Simulation summary

AlGaLa₂O₆ (11-20) [R-3] (slab thickness = 5.4 Å) was studied in DFT (LDA), where its E_vac − E_CBM equals 2.90 eV. Within PBE0@PBE, the (100) surface of BaLaGaO4 [I4mm] (6.0 Å film) is found to have an E_vac − E_CBM of 2.15 eV. Within SCAN, a two-dimensional (2D) nanosheet of ordered Sn₀.₅Ge₀.₅S₂ is found to have an E_vac − E_CBM of 5.54 eV. Within rVV10, AlAs₃GaIn (11-20) [P3m1] (slab thickness = 8.3 Å) is found to have an E_vac − E_CBM of 4.04 eV. The (10-10) surface of Mg4PBr5 [P-62m] (13.6 Å film) was studied in DFT-PBE, where its E_vac − E_CBM equals 3.42 eV. MgPbSeTe (11-20) [R3m] (slab thickness = 8.5 Å) was studied in DFT (LDA), where its E_vac − E_CBM equals 3.80 eV. B1 lead selenide (001) (slab thickness = 18.3 Å) was studied in PW91, where its E_vac − E_CBM equals 3.73 eV. Measurements on PbSe (Fm-3m) find an electron affinity of 4.2 eV. Within HSE06@PBE, a two-dimensional (2D) nanosheet of SnS₂ (tin disulfide) is found to have an E_vac − E_CBM of 4.91 eV. Within RPBE+D3, AlAs₂In₂P (010) [Cm] (slab thickness = 8.4 Å) is found to have an E_vac − E_CBM of 3.79 eV. A two-dimensional (2D) nanosheet of ordered InSe₀.₅S₀.₅ [R3m] (4 monolayers) was studied in PBE+D3(BJ) (remark: doubtful), where its E_vac − E_CBM equals 5.15 eV. A two-dimensional (2D) nanosheet of CdCl₂ (cadmium chloride) [R-3m] (2 monolayers) was studied in HSE06@PBE, where its E_vac − E_CBM equals 3.82 eV. Within PBE+D3, ordered Mg₀.₈Cd₀.₂O (010) [Immm] (slab thickness = 6.5 Å) is found to have an E_vac − E_CBM of 2.48 eV. Within PBE+D3(BJ), the (0001) surface of trigonal Te [P3121] (11.9 Å film) is found to have an E_vac − E_CBM of 5.31 eV. As measured, Te (P3121) has an electron affinity of 4.6 eV. Within WC, the (11-20) surface of InAlPAs [R3m] (6.1 Å film) is found to have an E_vac − E_CBM of 4.78 eV. Within PBE+D3(BJ), a two-dimensional (2D) nanosheet of MoSeTe [P6₃mc] (layer count 1) (remark: doubtful) is found to have an E_vac − E_CBM of 4.11 eV. A two-dimensional (2D) nanosheet of PtS₂Se₂Sn [Pm] (2 monolayers) was studied in DFT (LDA) (remark: doubtful), where its E_vac − E_CBM equals 4.69 eV. The (11-20) surface of alpha-LiAlO2 [R-3m] (4.2 Å film) was studied in HSE06@PBE, where its E_vac − E_CBM equals 2.39 eV. Within DFT-r2SCAN, a (110) film of AgGaS2 (about 8 Å thick (on the ordered crystal's own axes)) is found to have an E_vac − E_CBM of 4.11 eV. Within HSE06@PBE, a two-dimensional (2D) nanosheet of InSSe₂Y [R3m] (layer count 1) (remark: doubtful) is found to have an E_vac − E_CBM of 5.11 eV. Within HSEsol, a two-dimensional (2D) nanosheet of As₂GePb [Cm] (2 monolayers) is found to have an E_vac − E_CBM of 4.50 eV. Within r2SCAN+rVV10, GaN₄ScY₂ (11-20) [R3m] (slab thickness = 6.6 Å) is found to have an E_vac − E_CBM of 1.97 eV. A two-dimensional (2D) nanosheet of tetragonal tin monoxide (2 monolayers) was studied in DFT (LDA), where its E_vac − E_CBM equals 3.83 eV. As measured, SnO (P4/nmm) has an electron affinity of 3.8 eV (printed film about 4 nm thick, UPS). CuPt-ordered Ga₀.₅Al₀.₅As (11-20) [R3m] (slab thickness = 8.0 Å) was studied in DFT-PBEsol, where its E_vac − E_CBM equals 4.21 eV. The (010) surface of CdSb [Pbca] (4.1 Å film) was studied in DFT-r2SCAN, where its E_vac − E_CBM equals 3.52 eV.